bare (110)-oriented molybdenum surface, surface Mo atom (bonded to H and 10 Mo, and to Si of the adsorbate; 0.1 Å above the adsorbate-free surface's top heavy atom; one of 2 alike) beside reacted SiH2I2 (split into Si (on Mo), 2 × H (on Mo) and 2 × I (on Mo)), coverage 0.89 per nm² by r²SCAN ΔSCF on r²SCAN+rVV10 geometries (remark: its lab check passed, but had no case like this; other products may be lower) => binding energy E_b of the molybdenum 3d5/2 level with respect to the Fermi energy after calibration to one experimental line 227.78 eV, ΔE_B(Mo 3d5/2) relative to the substrate line -0.12 eV, Mo 3d5/2 CLS in the initial-state approximation, relative to the substrate peak -0.09 eV, final-state (screening) contribution to the Mo 3d5/2 binding energy shift from the substrate line -0.03 eV